Calculated properties

- manganese nickel fluoride MnNiF₆ (space group #148): GGA-PBEsol atomic volume 11.5 Å³ per atom
- Cd₆SSe₂Te₃ (space group #156): GGA-PBEsol atomic volume 30.5 Å³ per atom
- Pd3Ni3CuAu2In3 (space group P-1): GGA-PBEsol atomic volume 14.8 Å³ per atom
- Hf₄V₂CN (space group #164): GGA-PBEsol atomic volume 15.2 Å³ per atom
- MnAl2 (space group P4/mmm): r2SCAN meta-GGA atomic volume 16.3 Å³ per atom
- iron manganese germanide FeMn₄Ge₃ (space group #123): PET-OMat-S (machine-learned potential) atomic volume 12.9 Å³ per atom
- Gd2Ir3Ga (space group R-3m): GGA-PBEsol atomic volume 17.6 Å³ per atom
- intermetallic MgAuAl (space group #216): BEEF-vdW atomic volume 20.6 Å³ per atom